GLLB-SC run on MoSeTe (P-3m1), ε_biax = +2.4% in the (0001) plane finished: electron effective mass m* = 0.79 m₀